DFT results

According to transition-state theory on r2SCAN+rVV10, an isolated N adatom on Ta(100) (remark: this method missed its lab check on barriers) has a rate per path of hopping in the easiest direction (25 °C) of 6.3e-14 s⁻¹, a rate per path of hopping in the easiest direction (100 °C) of 1.1e-08 s⁻¹, a rate per path of hopping in the easiest direction (250 °C) of 0.011 s⁻¹ and a rate per path of hopping in the easiest direction (400 °C) of 23 s⁻¹. At the r2SCAN molecular dynamics level, the recoil ejection of O from the surface of O/Al(111) at a coverage of 10.9 atoms/nm² (PKA: O with 3 O–Al bonds to the surface, depth from topmost atom: 0.02 Å, E_PKA = 10.81 eV, direction: outward normal, cell: 0.83 nm², temperature: 0 K, one trajectory) shows a rise of the O (at 57.97 fs) of 3.54 Å and a rise of the O (at 73.2 fs) of 4.06 Å. According to rev-vdW-DF2, a bilayer of GaSe-type GaInS2 (S-Ga-In-S from the bottom) on PtSe2 in AbC BccB stacking (sites lettered from the bottom, anions in capitals, strained to a common lattice) (remark: not checked against measurements) has an electrostatic potential step (vacuum above minus below) of -310.8 mV, an interlayer shear mode of rigid layers of 13.1 cm-1 and an interlayer breathing mode of rigid layers of 27.0 cm-1. At the HSE06 level, a Si dangling bond (backed by two Si and one Ge, a model of the Pb1 centre) near the interface of SiO2/Si0.75Ge0.25(001) strained to Si (1.0 Å into the Si0.75Ge0.25 from interface 1, total charge 0, reaction: Si• + NH3 → Si-NH2 + H) (remark: one path at one site in one model; the bonds that change differ from those named; the released atom ends up bonded, not free; not checked against measurements) shows a forward barrier of 1.77 eV. At the harmonic transition-state theory on optB88-vdW//rev-vdW-DF2 level, the reaction Al(CH3CH(CH2)CH3)(dmap)* → Al(dmap)* + CH3CH(CH2)CH3* on Al/Cu-terminated θ-CuAl2(101) (dmap: 1-dimethylamino-2-propoxide) (remark: the same calculation in rev-vdW-DF2 missed its lab check on barriers) shows a log10 of the forward rate constant in s⁻¹ (200 °C) of 2.6, a log10 of the forward rate constant in s⁻¹ (300 °C) of 4.4, a log10 of the forward rate constant in s⁻¹ (400 °C) of 5.6 and a log10 of the backward rate constant in s⁻¹ (300 °C, per site at unit coverages) of 5.8. At the HSE06 level, an O vacancy with added 2 F near the interface of SiO2 on the polar faces of Al0.25Ga0.75N (1.0 Å into the amorphous SiO2 from interface 1, the metal face, (0001), of Al0.25Ga0.75N against SiO2) (remark: one site in one model; not checked against measurements) shows a binding energy (positive if bound) relative to 2 free F atoms (charge +1 before and after) of 8.82 eV, a binding energy (positive if bound) relative to 2 free F atoms (charge 0 before and after) of 11.39 eV and a binding energy (positive if bound) relative to 2 free F atoms (Fermi level at the CBM of Al0.25Ga0.75N) of 11.39 eV. According to LDA, wurtzite Zn0.67Mg0.33O doped with La (4.17% of cation sites), charge-compensated by cation vacancies (2.08% of cation sites) (zero stress, single Zn29Mg16La2O48 SQS, monodomain state) (remark: not checked against measurements) has an elastic constant C11 of 176 GPa, an elastic constant C12 of 104 GPa, an elastic constant C13 of 96 GPa, an elastic constant C33 of 172 GPa and an elastic constant C44 of 38 GPa. According to r2SCAN+rVV10, the reaction C2H5* + H* → C2H6(g) (recombinative desorption) at two bonded surface atoms (In-C2H5 and P-H) on otherwise unpassivated InP(110) surface (surface cell area 1.47 nm²) (remark: not checked against measurements) has a reaction energy (to the separated products) of -0.10 eV, a reaction energy (to the adsorbed products, before desorption) of -0.41 eV and a desorption energy of the gaseous product of 0.31 eV. According to r2SCAN ΔSCF, a metal with a share of the trapped electrons at interstitial H (charge -1; with two electrons trapped on metals) in amorphous In-Zn oxide (In:Zn = 1:2) (remark: not checked against measurements; a learned potential made the glass; most sites may ionize in a larger cell; most sites include a lasting rearrangement of the glass; most sites are probably less stable than at charge +1) has a scatter (1σ) of the core-level In 3d binding-energy shift (over 32 sites where that is In) of 0.25 eV and a scatter (1σ) of the core-level Zn 2p binding-energy shift (over 16 sites where that is Zn) of 0.33 eV. At the r2SCAN+rVV10 level, the etch step *RuOCl + *Cl → RuOCl2(g) (the Ru is an adatom, and takes Cl from the terrace) on Ru(10-10) with 1.1 Cl per nm² on its terrace (0.92 nm² cell) (remark: r2SCAN+rVV10's magnetism here may be an artefact) shows a Bader charge of the reacting Cl atom at the transition state of -0.51 e. According to HSE06, an O vacancy in amorphous In-Si oxide (In:Si = 14:1) (mean over sites) (remark: a learned potential made the glass; not checked against measurements) has a lowest single-hop barrier (charge +2, the vacancy moves) of 0.54 eV. According to LC-ωPBE, a Si dangling bond with mixed back-bonding (two O, one Si) near SiO2-covered Si(110) (1.4 Å into the amorphous SiO2 from interface 1, total charge 0, reaction: among the atoms of Si• + H2S, a step that breaks S-H and forms Si-H) (remark: one path at one site in one model; a more direct path may be much lower; not checked against measurements) has an energy of the transition state relative to the neutral dangling bond alone and H2S in the gas of 1.06 eV.